First-principles data

| Crystal | Symmetry | Theory | Result | experimental value |
|---|---|---|---|---|
| NaNbN2 | Cm | r²SCAN+rVV10 | ρ 5.00 g/cc; crystal binding energy relative to isolated atoms 5.41 eV per atom | - |
| BaInPbH | R3m | r²SCAN+rVV10 | ρ 6.83 g/cc; energy above the convex hull of competing phases 62 meV/atom; crystal binding energy relative to isolated atoms 3.07 eV per atom; electronic density of states at the Fermi level N(E$_F$) 0.09 per eV per atom | - |
| tetragonal ordered Cd$_{0.5}$Zn$_{0.5}$Cl$_2$ | I$\bar{4}$ | r²SCAN+D4 | ρ 3.29 g/cc; energy above the convex hull of competing phases 52 meV/atom | - |
| monoclinic K$_4$Hf$_3$Se$_{14}$ | C2/c | r²SCAN+rVV10 | ρ 5.02 g/cc; energy above the convex hull of competing phases -20 meV/atom; crystal binding energy relative to isolated atoms 4.08 eV per atom | - |
| Nb2O5 | Amm2 | r²SCAN | ρ 3.83 g/cc; crystal binding energy relative to isolated atoms 6.66 eV per atom | Nb2O5 (phase not stated): density 4.47 g/cm³ (given as specific gravity), cohesive energy 6.79 eV per atom |
| orthorhombic Rb$_2$Na$_2$Au$_2$Te$_5$ | Imm2 | r²SCAN | ρ 5.72 g/cc; energy above the convex hull of competing phases 40 meV/atom; crystal binding energy relative to isolated atoms 2.71 eV per atom; electronic density of states at the Fermi level N(E$_F$) 0.04 per eV per atom | - |
| tetragonal NaAlSi$_2$P$_4$ | I$\bar{4}$ | r²SCAN | ρ 2.32 g/cc; energy above the convex hull of competing phases 141 meV/atom; crystal binding energy relative to isolated atoms 3.77 eV per atom | - |
| Si7As | P-43m | r²SCAN | ρ 2.77 g/cc; energy above the convex hull of competing phases 97 meV/atom; crystal binding energy relative to isolated atoms 4.38 eV per atom; electronic density of states at the Fermi level N(E$_F$) 0.30 per eV per atom | - |
| LiBBr4 | Cmcm | rev-vdW-DF2 | ρ 3.79 g/cc; energy above the convex hull of competing phases 59 meV/atom | - |
| orthorhombic YAlSi | Cmcm | PBE | ρ 4.05 g/cc; energy above the convex hull of competing phases -4 meV/atom; crystal binding energy relative to isolated atoms 4.70 eV per atom; electronic density of states at the Fermi level N(E$_F$) 0.31 per eV per atom | - |
| cubic CoCuAl$_2$ | Fm$\bar{3}$m | r²SCAN | ρ 6.02 g/cc; crystal binding energy relative to isolated atoms 4.29 eV per atom; electronic density of states at the Fermi level N(E$_F$) 0.38 per eV per atom | - |
| monoclinic hafnium trisulphide | P2$_1$/m | r²SCAN+rVV10 | ρ 5.58 g/cc; energy above the convex hull of competing phases -39 meV/atom; crystal binding energy relative to isolated atoms 5.37 eV per atom | density 5.7 g/cm³ |
| hexagonal ScOsP | P$\bar{6}$2m | r²SCAN | ρ 9.86 g/cc; energy above the convex hull of competing phases 38 meV/atom; crystal binding energy relative to isolated atoms 6.27 eV per atom; electronic density of states at the Fermi level N(E$_F$) 0.31 per eV per atom | - |
| SrPbI4 | Pmc21 | r²SCAN+rVV10 | ρ 5.39 g/cc; energy above the convex hull of competing phases 13 meV/atom; crystal binding energy relative to isolated atoms 3.13 eV per atom | - |
| monoclinic LiYO$_2$ | - | r²SCAN+rVV10 | ρ 4.13 g/cc; energy above the convex hull of competing phases 20 meV/atom; crystal binding energy relative to isolated atoms 6.11 eV per atom | LiYO2 (phase not stated): density 4.12 g/cm³ |
| monoclinic RuSb$_2$Te | P2$_1$/c | r²SCAN | ρ 7.70 g/cc; energy above the convex hull of competing phases -42 meV/atom; crystal binding energy relative to isolated atoms 3.72 eV per atom | - |